HISS predicts that the Ti-H pair (Ti_{Hf}–Hᵢ) in monoclinic HfO₂ in P2₁/c, no. 14 (spin-polarized, total moment 1 μB at charge state 0 and 0 μB at charge state -1, not the lowest-energy structure but a metastable one at charge state 0) (remark: one charge is never the lowest (negative U); a lower electronic state was found; such values missed their lab check) has a vertical photoionisation energy for electron release from charge state -1 of 5.12 eV.

HSE predicts that Rh on Sn's site in rutile SnO2 in P42/mnm (net spin 1 μB at charge 0 and 0 μB at charge -1) (remark: such energies were too low in their lab check) has a vertical photoionisation energy for electron release from charge state -1 of 1.36 eV and a vertical optical emission energy, defect to valence band, charge -1 before capture of 1.50 eV.

HSE predicts that a Sc-for-Hf substitution (Sc_{Hf}) in ordered Hf₀.₅Zr₀.₅O₂ in Pc, no. 7 (total magnetic moment 2 μB for q = +1 and 1 μB for q = 0) (remark: the same atoms are lower as another defect; the host also self-traps holes; such energies were too low in their lab check) has a vertical excitation energy from the VBM to the defect level, initial charge state +1 of 1.77 eV.

r²SCAN gives the N-H pair (N_{As}–Hᵢ) in GaAs (spin-polarized, total moment 1 μB at charge state 0 and 0 μB at charge state -1, not the lowest-energy structure but a metastable one at charge state -1) (remark: one charge would lose its carrier to a band; such energies were too low in their lab check) a vertical photoionisation energy for electron release from charge state -1 of 0.14 eV and a vertical optical emission energy, defect to valence band, charge -1 before capture of 0.82 eV.

HSE gives a Mg-for-Ti substitution (Mg_{Ti}) in anatase TiO₂ (total magnetic moment 1 μB for q = -1 and 0 μB for q = -2) (remark: one charge is never the lowest (negative U); the host also self-traps holes; such energies were too low in their lab check) a vertical excitation energy from the VBM to the defect level, initial charge state -1 of 2.54 eV.

r²SCAN gives a N interstitial (Nᵢ) in m-ZrO₂ (total magnetic moment 0 μB for q = -1 and 1 μB for q = -2) (remark: a lower electronic state was found; one charge is never the lowest (negative U); such energies were too low in their lab check) a vertical photoionisation energy for electron release from charge state -2 of 3.52 eV.

DD-r2SCAN predicts that the Be-F pair (Be_{Ga}–F_{N}) in GaN (total magnetic moment 1 μB for q = 0 and 0 μB for q = -1) (remark: one charge is never the lowest (negative U); such values missed their lab check) has a vertical photoionisation energy for electron release from charge state -1 of 1.91 eV and a vertical optical emission energy, defect to valence band, charge -1 before capture of 1.78 eV.

HSE predicts that Se at a substitutional site (Se_{C}) in cubic diamond (C) (spin-polarized, total moment 0 μB at charge state 0 and 1 μB at charge state -1, not the lowest-energy structure but a metastable one at charge state 0) (remark: such energies were too low in their lab check) has a vertical photoionisation energy for electron release from charge state -1 of 0.29 eV and a vertical optical emission energy, defect to valence band, charge -1 before capture of 5.00 eV.

HSE predicts that the H-O pair (Hᵢ–Oᵢ) in bixbyite In₂O₃ in Ia3̄, no. 206 (spin-polarized, total moment 1 μB at charge state +2 and 0 μB at charge state +1, not the lowest-energy structure but a metastable one at charge state +2) (remark: the pair isn't bound at some charges; the host also self-traps holes; such energies were too low in their lab check) has a vertical excitation energy from the VBM to the defect level, initial charge state +2 of 1.85 eV.

DD-r2SCAN predicts that a Cl-for-S substitution (Cl_{S}) in tungstenite (WS₂) in P6₃/mmc, no. 194 (total magnetic moment 0 μB for q = +1 and 1 μB for q = 0) (remark: such values missed their lab check) has a vertical photoionisation energy for electron release from charge state 0 of 0.80 eV and a vertical optical emission energy, defect to valence band, charge 0 before capture of 0.71 eV.

HISS predicts that the Ca-vacancy pair (Ca_{Al}–V_{N}) in AlN (total magnetic moment 1 μB for q = -1 and 0 μB for q = -2) (remark: a lower electronic state was found; such values missed their lab check) has a vertical photoionisation energy for electron release from charge state -2 of 1.58 eV, a vertical optical emission energy, defect to valence band, charge -2 before capture of 5.04 eV and a vertical excitation energy from the VBM to the defect level, initial charge state -1 of 6.60 eV.

HISS predicts that Tc on Zn's site in B4 ZnO (net spin 3 μB at charge +2 and 4 μB at charge +1, in a metastable form at charge +2) (remark: such values missed their lab check) has a vertical photoionisation energy for electron release from charge state +1 of 2.61 eV and a vertical optical emission energy, defect to valence band, charge +1 before capture of 0.85 eV.